Simulation summary

Q: What does RPBE give for S substituting for Co at the coincidence interface of Si-terminated CoSi2(111) with Ru(0001) (one solute atom per 0.86 nm², matched at 7:13 surface cells, rotated by 5.2°, Ru strained by 2% and 2%) (remark: the same calculation in r2SCAN missed its lab check; an idealized interface, with no sites tried inside the Ru; the conductor would break within itself first)?
A: The Rice-Wang change in the work of separation per solute atom (negative if embrittling) (solute on the CoSi2 fracture surface) is -1.71 eV.

Task: estimate the HSE06 on r²SCAN geometries result for a Zn atom (bonded to 4 O at 1.91 to 2.13 Å) in a-InGaZnO4 at a low density of 4.75 g/cm³ (quenched structure 2, no defects) (remark: such values missed their lab check; a learned potential made the glass).
Answer: quadrupole coupling C_Q of ⁶⁷Zn 23.9 MHz

Q: What does TASK give for interstitial H near the interface of Al2O3 on As-terminated In0.5Ga0.5As(001) (9.2 Å into the In0.5Ga0.5As from interface 1, the upper As-terminated (001) face of In0.5Ga0.5As against Al2O3, bonded to 1 As + 1 In at charge +1, bonded to 1 Ga at charge -1) (remark: one site in one model; its depth differs with its charge; the same calculation in HSE06 missed its lab check)?
A: The transition level above valence band of In0.5Ga0.5As (+1/-1) is 0.67 eV.

Q: What does RPBE ΔSCF on r²SCAN+rVV10 geometries give for a B atom (in B2H5; bonded to 3 H and B, and to Si and Co of the surface) of reacted B2H6 (split into B2H5 (on Co and Si) and H (on Co)) on pristine CoSi2(111) terminated by a complete Si–Co–Si triple layer (surface coverage 0.91 nm⁻²) (remark: not checked against measurements; other products may be lower)?
A: The core-level B 1s binding-energy shift (relative to B bonded to 4 H and B in gaseous B2H6, after adding the adsorbate-free surface's work function) is -2.05 eV.

Task: estimate the r2SCAN result for an In atom (with a share of the trapped electrons; neighbours O at 2.14, 2.15, 2.20 and 2.22 Å; nearest metal In at 3.02 Å; 1.61 Å from the defect) at an O vacancy (charge 0; the missing O was bonded to 4 In; nearest metals In at 1.6 Å, In at 2.0 Å, In at 2.2 Å, In at 2.6 Å and Ga at 3.7 Å) in amorphous 4:1:1 indium-gallium-zinc oxide (remark: not checked against measurements; a learned potential made the glass; it may ionize in a larger cell; with the core hole its sign may differ).
Answer: initial-state In 1s binding-energy shift (relative to its element's mean in the defect-free film) 0.36 eV and initial-state In 1s binding-energy shift (relative to the same atom without the defect) 0.68 eV

Task: estimate the r²SCAN on r²SCAN+rVV10 geometries result for the reaction Si-O + H2 → Si-H + H-O of one molecule with one Si-O bond in P-doped silica glass (PSG, atomic P/Si = 1/8, Si32P4O74 supercell) (lowest identified by screening such bonds) (remark: barely checked against measurements; the glass is a bond-switching model; probably about 0.2 eV too low, to judge by coupled cluster on molecules).
Answer: transition-state energy (relative to the free gas and the empty glass) 2.10 eV

Q: What does HSE06 give for a Zn_Mo center in rhombohedral molybdenum disulphide (remark: a charge may not be stable)?
A: The lowest stable charge is -3 e.

Task: estimate the transition-state theory on HSE06-D3(BJ)//r²SCAN+rVV10 result for bis(cyclopentadienyl)dimethylhafnium adsorbed on a full inhibitor layer of acetic acid (bound by AcOH + OH* → C2H3O2* + H2O; 6.7 per nm²), less one molecule per cell, on a-HfO2 with a surface OH coverage of 6.7 per nm² (1.19 nm² periodic slab, gas held at 10 Pa) (remark: not checked against measurements; one patch of a glass that a learned potential made; with estimated vibrations).
Answer: log10 of the equilibrium fractional coverage by the intact molecule, ignoring reactions (250 °C) -7.4